DFT results

When Al(CH<sub>3</sub>)I<sub>2</sub>* dissociation to Al(CH<sub>3</sub>)I* + I* at the (321) surface of molybdenum is calculated with r2SCAN+rVV10//rev-vdW-DF2 (remark: the same calculation in rev-vdW-DF2 missed its lab check; no saddle, as the path falls straight to the products; a reactant or product has no intact minimum), the energy of the highest point on the proposed path relative to the gas-phase reactant is -3.42 eV.